Calculated properties

When the reaction Ni(acac)2(g) + 6 HCOOH(g) → Ni(s) + 16 CO(g) + 13 H2(g) (acac: acetylacetonate) is calculated with ωB97M-V with measured sublimation enthalpies (remark: this method missed its lab check), the reaction enthalpy at 298 K is 13.53 eV.
We ran ωB97M-V with measured sublimation enthalpies on the reaction Cu(P(CH3)3)(acac)(g) + 7/4 O2(g) → Cu(s) + CH3C(O)CHCO(g) + P(CH3)3(g) + CO2(g) + 3/2 H2O(g) (acac: acetylacetonate) (remark: this method missed its lab check) and found that its reaction enthalpy at 298 K is -6.18 eV.